formula	symmetry	theory	result
orthorhombic Ca2RhCu intermetallic	Amm2	r2SCAN	per-atom electron population of the occupied Rh(4d) states 9.0; mean energy of the filled rhodium 4d states measured from the Fermi level -1.65 eV; per-atom electron population of the occupied Cu(3d) states 9.8; mean energy of the filled copper 3d states measured from the Fermi level -2.90 eV
monoclinic C17H16Br2N2	P21	r²SCAN+rVV10	per-atom electron population of the occupied C(2p) states 2.8; occupied C 2p band centre relative to the VBM -5.23 eV; per-atom electron population of the occupied H(1s) states 0.7; occupied H 1s band centre relative to the VBM -5.65 eV; per-atom electron population of the occupied N(2p) states 3.4; occupied N 2p band centre relative to the VBM -4.39 eV
Sr2La2CoFeO8	Pm	r²SCAN+U	per-atom electron population of the occupied La(5d) states 1.2; occupied La 5d band centre relative to the VBM -3.17 eV; per-atom electron population of the occupied La(4f) states 0.2; occupied La 4f band centre relative to the VBM -2.33 eV; per-atom electron population of the occupied Co(3d) states 7.0; occupied Co 3d band centre relative to the VBM -3.77 eV
tetragonal V5W4Pd intermetallic	P4/mmm	r2SCAN	per-atom electron population of the occupied V(3d) states 3.9; mean energy of the filled vanadium 3d states measured from the Fermi level -1.77 eV; per-atom electron population of the occupied W(5d) states 5.1; mean energy of the filled tungsten 5d states measured from the Fermi level -2.30 eV; per-atom electron population of the occupied Pd(4d) states 9.2; mean energy of the filled palladium 4d states measured from the Fermi level -3.96 eV
NiSbTe3	C2/m	r²SCAN+rVV10	per-atom electron population of the occupied Ni(3d) states 8.8; mean energy of the filled nickel 3d states measured from the Fermi level -2.57 eV; per-atom electron population of the occupied Sb(5s) states 1.9; mean energy of the filled antimony 5s states measured from the Fermi level -9.31 eV; per-atom electron population of the occupied Sb(5p) states 3.0; mean energy of the filled antimony 5p states measured from the Fermi level -3.72 eV
triclinic MnTi5(PO4)6	P1	r²SCAN+U	per-atom electron population of the occupied O(2p) states 5.0; occupied O 2p band centre relative to the VBM -5.30 eV
CaInPuBr6	P-31c	r²SCAN+U	per-atom electron population of the occupied In(5s) states 2.0; occupied In 5s band centre relative to the VBM -2.21 eV; per-atom electron population of the occupied In(5p) states 0.7; per-atom electron population of the occupied Pu(6d) states 1.9; per-atom electron population of the occupied Pu(5f) states 5.2; occupied Pu 5f band centre relative to the VBM -0.79 eV
monoclinic cobalt zinc germanide (Co6Zn5Ge)	P2/m	r2SCAN	per-atom electron population of the occupied Co(3d) states 7.9; mean energy of the filled cobalt 3d states measured from the Fermi level -2.52 eV; per-atom electron population of the occupied Zn(3d) states 10; mean energy of the filled zinc 3d states measured from the Fermi level -7.71 eV; per-atom electron population of the occupied Ge(4s) states 1.6; mean energy of the filled germanium 4s states measured from the Fermi level -10.01 eV
cubic silver cadmium chromium selenide (AgCdCr4Se8)	F-43m	r2SCAN	per-atom electron population of the occupied Ag(4d) states 9.7; mean energy of the filled silver 4d states measured from the Fermi level -3.63 eV; per-atom electron population of the occupied Cd(4d) states 10; mean energy of the filled cadmium 4d states measured from the Fermi level -8.46 eV; per-atom electron population of the occupied Cr(3d) states 4.7; mean energy of the filled chromium 3d states measured from the Fermi level -1.99 eV
tetragonal barium cobalt rhodium germanide (BaCoRhGe2)	I-4m2	r2SCAN	per-atom electron population of the occupied Ba(5p) states 6.0; mean energy of the filled barium 5p states measured from the Fermi level -13.76 eV; per-atom electron population of the occupied Co(3d) states 8.0; mean energy of the filled cobalt 3d states measured from the Fermi level -1.62 eV; per-atom electron population of the occupied Rh(4d) states 8.4; mean energy of the filled rhodium 4d states measured from the Fermi level -3.11 eV
monoclinic Ca2(OH)2IBr	Cm	r2SCAN	per-atom electron population of the occupied O(2p) states 5.3; occupied O 2p band centre relative to the VBM -3.03 eV; per-atom electron population of the occupied H(1s) states 0.3; occupied H 1s band centre relative to the VBM -5.72 eV; per-atom electron population of the occupied I(5p) states 5.7; occupied I 5p band centre relative to the VBM -1.26 eV
ZrCo4Au	F-43m	r2SCAN	per-atom electron population of the occupied Zr(4d) states 3.3; mean energy of the filled zirconium 4d states measured from the Fermi level -2.80 eV; per-atom electron population of the occupied Co(3d) states 7.7; mean energy of the filled cobalt 3d states measured from the Fermi level -2.78 eV; per-atom electron population of the occupied Au(5d) states 9.6; mean energy of the filled gold 5d states measured from the Fermi level -5.27 eV
monoclinic cesium copper technetium bromide (CsCu2TcBr8)	C2/m	r²SCAN+U+rVV10	per-atom electron population of the occupied Br(4p) states 5.4; occupied Br 4p band centre relative to the VBM -2.44 eV
orthorhombic YAl intermetallic	Pbcm	r2SCAN	per-atom electron population of the occupied Y(4d) states 2.1; mean energy of the filled yttrium 4d states measured from the Fermi level -1.60 eV; per-atom electron population of the occupied Al(3p) states 2.4; mean energy of the filled aluminum 3p states measured from the Fermi level -2.27 eV
hexagonal LaAgZn3 intermetallic	P63/mmc	r2SCAN	per-atom electron population of the occupied La(5d) states 3.1; mean energy of the filled lanthanum 5d states measured from the Fermi level -1.84 eV; per-atom electron population of the occupied La(4f) states 0.1; mean energy of the filled lanthanum 4f states measured from the Fermi level -1.45 eV; per-atom electron population of the occupied Ag(4d) states 9.8; mean energy of the filled silver 4d states measured from the Fermi level -5.25 eV
triclinic strontium magnesium tungsten oxide (Sr6MgW4O18)	P1	r²SCAN+U	per-atom electron population of the occupied W(5d) states 3.2; occupied W 5d band centre relative to the VBM -5.89 eV; per-atom electron population of the occupied O(2p) states 5.0; occupied O 2p band centre relative to the VBM -4.32 eV
triclinic C12H11Cl2HgNO3	P-1	r²SCAN+rVV10	per-atom electron population of the occupied C(2p) states 2.7; occupied C 2p band centre relative to the VBM -5.27 eV; per-atom electron population of the occupied O(2p) states 4.3; occupied O 2p band centre relative to the VBM -4.63 eV; per-atom electron population of the occupied Cl(3p) states 5.6; occupied Cl 3p band centre relative to the VBM -1.99 eV
Ba2Cu	C2/m	r²SCAN+rVV10	per-atom electron population of the occupied Ba(5p) states 6.0; occupied Ba 5p band centre relative to the VBM -14.47 eV; per-atom electron population of the occupied Cu(3d) states 9.9; occupied Cu 3d band centre relative to the VBM -2.98 eV
monoclinic Mg3Pt7 intermetallic	C2/m	r2SCAN	per-atom electron population of the occupied Pt(5d) states 9.1; mean energy of the filled platinum 5d states measured from the Fermi level -3.25 eV
CrSn2F11	Iba2	r²SCAN+U	per-atom electron population of the occupied F(2p) states 5.6; occupied F 2p band centre relative to the VBM -3.10 eV
pyrochlore Gd2Mn2O7	-	r²SCAN+U	per-atom electron population of the occupied O(2p) states 4.9; occupied O 2p band centre relative to the VBM -2.43 eV
Pd3Zn	I4/mmm	r2SCAN	per-atom electron population of the occupied Pd(4d) states 9.4; mean energy of the filled palladium 4d states measured from the Fermi level -2.60 eV; per-atom electron population of the occupied Zn(3d) states 10; mean energy of the filled zinc 3d states measured from the Fermi level -6.95 eV
L21 LuCu2In	-	r2SCAN	per-atom electron population of the occupied In(5s) states 1.1; mean energy of the filled indium 5s states measured from the Fermi level -6.36 eV; per-atom electron population of the occupied In(5p) states 2.7; mean energy of the filled indium 5p states measured from the Fermi level -2.87 eV
monoclinic C5H12N2O	P21/c	r²SCAN+rVV10	per-atom electron population of the occupied C(2p) states 2.8; occupied C 2p band centre relative to the VBM -4.64 eV; per-atom electron population of the occupied H(1s) states 0.7; occupied H 1s band centre relative to the VBM -5.30 eV; per-atom electron population of the occupied O(2p) states 4.8; occupied O 2p band centre relative to the VBM -2.68 eV
orthorhombic La2MgIr2Al intermetallic	Ibam	r2SCAN	per-atom electron population of the occupied Al(3p) states 2.1; mean energy of the filled aluminum 3p states measured from the Fermi level -3.74 eV
MgHfCl6	P-31c	r²SCAN+rVV10	per-atom electron population of the occupied Hf(5d) states 2.4; per-atom electron population of the occupied Cl(3p) states 5.5; occupied Cl 3p band centre relative to the VBM -1.43 eV
monoclinic Y3AgIn3 intermetallic	C2/m	r2SCAN	per-atom electron population of the occupied Y(4d) states 1.9; mean energy of the filled yttrium 4d states measured from the Fermi level -1.68 eV; per-atom electron population of the occupied Ag(4d) states 9.7; mean energy of the filled silver 4d states measured from the Fermi level -5.16 eV; per-atom electron population of the occupied In(5s) states 1.2; mean energy of the filled indium 5s states measured from the Fermi level -5.77 eV
orthorhombic rhodium ruthenium oxide (RhRuO4)	Cmmm	r2SCAN	per-atom electron population of the occupied Rh(4d) states 7.1; mean energy of the filled rhodium 4d states measured from the Fermi level -3.24 eV; per-atom electron population of the occupied Ru(4d) states 5.9; mean energy of the filled ruthenium 4d states measured from the Fermi level -3.54 eV; per-atom electron population of the occupied O(2p) states 4.8; mean energy of the filled oxygen 2p states measured from the Fermi level -4.77 eV
RbSn2VF8	P-1	r²SCAN+U+rVV10	per-atom electron population of the occupied Rb(4p) states 6.0; occupied Rb 4p band centre relative to the VBM -9.82 eV; per-atom electron population of the occupied Sn(5s) states 1.7; occupied Sn 5s band centre relative to the VBM -3.91 eV; per-atom electron population of the occupied Sn(5p) states 0.9; occupied Sn 5p band centre relative to the VBM -4.21 eV
tetragonal Mn2CoIr9 intermetallic	P4/mmm	r2SCAN	per-atom electron population of the occupied Mn(3d) states 5.6; mean energy of the filled manganese 3d states measured from the Fermi level -2.95 eV; per-atom electron population of the occupied Co(3d) states 7.6; mean energy of the filled cobalt 3d states measured from the Fermi level -2.67 eV; per-atom electron population of the occupied Ir(5d) states 7.9; mean energy of the filled iridium 5d states measured from the Fermi level -3.59 eV
tetragonal francium silver chloride (Fr5AgCl4)	I4/mmm	r²SCAN+rVV10	per-atom electron population of the occupied Ag(4d) states 10; occupied Ag 4d band centre relative to the VBM -3.55 eV; per-atom electron population of the occupied Cl(3p) states 5.8; occupied Cl 3p band centre relative to the VBM -3.40 eV
monoclinic yttrium rhodium germanide (Y3RhGe3)	C2/m	r2SCAN	per-atom electron population of the occupied Y(4d) states 2.1; mean energy of the filled yttrium 4d states measured from the Fermi level -2.19 eV; per-atom electron population of the occupied Rh(4d) states 8.4; mean energy of the filled rhodium 4d states measured from the Fermi level -2.69 eV; per-atom electron population of the occupied Ge(4s) states 1.3; mean energy of the filled germanium 4s states measured from the Fermi level -8.80 eV